First-principles data

When the Sb_Te defect in a sheet of indium monotelluride (1 in every 18 substituted) is calculated with GGA-PBEsol, the IP is 5.07 eV. We ran GGA-PBEsol on the (110) surface of YScInN3 (space group I4mm) (4.7 Å film) and found that its IP is 3.61 eV. We ran GGA-PBE on a (11-20)-cut slab of ordered Ga0.5Al0.5N (roughly 8 angstroms thick) and found that its IP is 5.68 eV. When a two-dimensional (2D) nanosheet of GaInSeTe (space group P3m1, trigonal) (2 layers thick) is calculated with HSE06@PBE, the IP is 5.35 eV. When the (11-20) facet of Al2NP (space group P3m1, trigonal) (film thickness 5.2 Å) is calculated with GGA-PBE, the IP is 5.38 eV. When the (100) surface of ZrO2 (space group P42/nmc) (9.0 Å film) is calculated with GGA-PBEsol, the IP is 5.15 eV. We ran r²SCAN on the (110) facet of B3 zinc oxide (film thickness 8.0 Å) and found that its IP is 6.07 eV. In the lab, ZnO (P63mc) shows an ionisation energy of 7.3 eV (n-type, depends on adsorbed gases). We ran LDA on the (010) facet of In3P2As (space group Imm2, orthorhombic) (film thickness 6.3 Å) and found that its IP is 5.23 eV.